Within harmonic transition-state theory on rev-vdW-DF2, the reaction Ru(tmm)(CO)3* → Ru(CH2C(CH)CH2)(CO)3* + H* on Ru(0001) precovered with 7.5 H per nm² (1.59 nm² cell, tmm: trimethylenemethane) (remark: this method missed its lab check on clean surfaces' barriers; an adsorbed state may be short-lived; may be too fast, as any rise to the separated fragments isn't counted) is found to have a log10 k_f(200 °C) in s⁻¹ of 11.4, a log10 k_f(300 °C) in s⁻¹ of 11.7 and a log10 k_f(400 °C) in s⁻¹ of 12.0.